DFT results

Within GGA-PBEsol, the asymmetric 61° grain boundary (2 4 -3)/(-1 -5 3) in C54 TiSi2 (with a the shortest axis and c the longest) (remark: not checked against measurements) is found to have a grain boundary energy per unit area of 1.5 J/m².
Within r²SCAN, the Σ13 (510)[001] symmetric tilt grain boundary in bcc Ta (remark: this method missed its lab check) is found to have a grain boundary energy per unit area of 1.391 J/m² and a V$_{exc}$ per unit area of 0.18 Å.
Within r²SCAN, the asymmetric 27.8° grain boundary (2 -8 7)/(-10 4 1) (Σ13) in fcc Cu (remark: not checked against measurements; sensitive to the k-points) is found to have a grain boundary energy per unit area of 0.81 J/m².
Within r²SCAN, the Σ31 (7-32)[11-2] symmetric tilt grain boundary in fcc Rh (remark: this method missed its lab check) is found to have a grain boundary energy per unit area of 1.34 J/m² and a V$_{exc}$ per unit area of 0.20 Å.
the Σ15 (5-12)[11-2] symmetric tilt grain boundary in fluorite NiSi2 was studied in r²SCAN (remark: not checked against measurements), where its grain boundary energy per unit area equals 1.044 J/m² and its V$_{exc}$ per unit area equals 0.33 Å.
asymmetric Σ3 (11$\bar{1}$)/($\bar{1}$$\bar{1}$5) tilt boundary about [1$\bar{1}$0] in face-centred cubic silver was studied in GGA-PBEsol (remark: the same calculation in r2SCAN missed its lab check; a lower structure may exist; may depend on the cell's size; the boundary is a wide layer), where its grain boundary energy per unit area equals 0.522 J/m².
Within r²SCAN, the symmetric tilt grain boundary on the (1 1 12) plane about the [1$\bar{1}$0] axis in WSi$_{2}$ (C11b structure) (remark: not checked against measurements) is found to have a grain boundary energy per unit area of 2.700 J/m² and a grain boundary expansion (excess volume per unit area) of 0.35 Å.
Within RPBE, the Σ57 (227)[1-10] symmetric tilt grain boundary in fcc Ir (remark: the same calculation in r2SCAN missed its lab check) is found to have a grain boundary energy per unit area of 1.284 J/m².
the asymmetric 27.8° grain boundary (2 -8 7)/(-10 4 1) (Σ13) in fluorite PtAl2 was studied in r²SCAN (remark: not checked against measurements; may depend on the cell's size), where its grain boundary energy per unit area equals 0.93 J/m².
the Σ9 (114)[1-10] symmetric tilt grain boundary in rock-salt TiN was studied in r²SCAN (remark: not checked against measurements), where its grain boundary energy per unit area equals 2.567 J/m² and its V$_{exc}$ per unit area equals 1.12 Å.
the Σ5 (210)[001] symmetric tilt grain boundary in C11b MoSi2 was studied in r²SCAN (remark: not checked against measurements), where its grain boundary energy per unit area equals 1.754 J/m² and its V$_{exc}$ per unit area equals 0.16 Å.
Within RPBE, the (33-61) twin boundary in WC-type MoP (remark: not checked against measurements) is found to have a grain boundary energy per unit area of 1.776 J/m².